| compound | system | functional | remark | result |
|---|---|---|---|---|
| (001)-(2×1) surface of Si with a Ge surface layer one atom thick, clean away from the reaction site | reaction Cl* + H* → HCl(g) (recombinative desorption) at the two atoms of one dimer (Ge-Cl and Ge-H), 2.36 nm² surface cell | rev-vdW-DF2//r2SCAN+rVV10 | not checked against measurements | reaction energy to the separated products 1.66 eV; reaction energy to the adsorbed products, before desorption 1.37 eV; E$_{des}$ (product) 0.28 eV |
| cyclo[CH$_{2}$CH$_{2}$CH$_{2}$CH$_{2}$CH$_{2}$CH]* → cyclo[CH$_{2}$CH$_{2}$CH$_{2}$CH$_{2}$CHCH]* + H* on Ir(211) | - | RPBE//rev-vdW-DF2 | not checked against measurements | energy change of the surface reaction, each species adsorbed on its own -0.55 eV |
| the reaction MoCp2Cl* → MoCp2* + Cl* on Mo(110) | - | optB88-vdW//rev-vdW-DF2 | this method puts whole depositions too far uphill | energy change of the surface reaction, each species adsorbed on its own -0.35 eV |
| CNH* ⟶ CN* + H* at the Si-terminated (011) facet of RhSi (MnP structure type, lattice constants b < a < c) | - | rev-vdW-DF2 | not checked against measurements | energy change of the surface reaction, each species adsorbed on its own 0.01 eV |
| CHCCHCC(ads) → CCHCC(ads) + CH(ads) on Ru(0001) | - | RPBE//rev-vdW-DF2 | not checked against measurements | energy change of the surface reaction, each species adsorbed on its own 0.09 eV |
| the reaction Co(PF3)2* → Co(PF3)* + PF3* on Si-terminated CoSi2(111) | - | r2SCAN+rVV10//rev-vdW-DF2 | this method puts whole depositions too far uphill | energy change of the surface reaction, each species adsorbed on its own -0.80 eV |
| elementary step NH$_{2}$NH* → NH$_{2}$* + NH* on TiN(100) with mixed N/Ti termination | - | rev-vdW-DF2 | not checked against measurements | energy change of the surface reaction, each species adsorbed on its own -0.65 eV |
| OH-terminated a-WO$_{3}$ (4.1 OH/nm²) as a model for tungsten native oxide | reaction MoCl5 → MoCl4* + Cl* at a full inhibitor layer of (dimethylamino)trimethylsilane (bound by SiMe3(NMe2) + H* → SiC3H9* + C2H7N; 2.7 per nm²), 1.46 nm² supercell | HSE06-D3(BJ)//r2SCAN+rVV10 | not checked against measurements; a surface atom is drawn up, over an unknown barrier; one patch of a glass that a learned potential made | reaction energy from the separated reactants to the adsorbed products -0.55 eV |
| Al(111) with 0.9 Br per nm² on its terrace | etch step *AlBr + *Br → AlBr2(g) (the Al is an adatom, and takes Br from the terrace), 1.10 nm² cell | RPBE//r2SCAN+rVV10 | not checked against measurements; the open-shell product is less sure | reaction energy to the separated products 1.36 eV; reaction energy of the product desorption step 1.60 eV |
| reaction Al(iPr-amd)(C2H5)* → Al(C2H5)* + iPr-amd* on Al-terminated θ-CuAl2(001) | iPr-amd: N,N'-diisopropylacetamidinate | r2SCAN+rVV10//rev-vdW-DF2 | this method puts whole depositions too far uphill | energy change of the surface reaction, each species adsorbed on its own 0.04 eV |
| bare (111) face of copper | reaction HfCp(NMe2)3 → Hf(C5H5)(NMe2)2* + NMe2* (HfCp(NMe2)3 = (cyclopentadienyl)tris(dimethylamido)hafnium) at a full inhibitor layer of acetylacetone (enol) (bound by Hacac → C5H7O2* + ½ H2; 2.7 per nm²), less one molecule per cell,, 1.48 nm² supercell | r2SCAN+rVV10 | not checked against measurements; the inhibitors move aside, over an unknown barrier | reaction energy from the separated reactants to the adsorbed products -0.19 eV |
| surface reaction SiH$_{2}$SiH$_{2}$(ads) → 2 SiH$_{2}$(ads) on Ru/Si-terminated RuSi(110) (CsCl structure) | - | rev-vdW-DF2 | not checked against measurements; a bond is so stretched that an adsorbate may be little more than its pieces | energy change of the surface reaction, each species adsorbed on its own 0.29 eV |